Formula	Space group	Case	Theory	Remark	Result
Si5C3Ge2	I-4m2	-1.6% (001) biaxial strain	GFN1-xTB (tight binding)	-	calculated band gap 0.00 eV
PdPtSi	P-62m	-	r2SCAN+rVV10	-	density of states within about 0.2 eV of the Fermi level 0.172 states/eV per atom
Ge2CO2	-	nanosheet, biaxial strain ε∥ = +1.5%	PET-MAD-S 1.6 (machine-learned potential)	-	lowest optical phonon at the zone centre (negative if imaginary) 174.0 cm⁻¹
SbTe	Fm-3m	-	SevenNet-l3i5 (machine-learned potential)	without LO-TO splitting	top optical phonon 38 cm⁻¹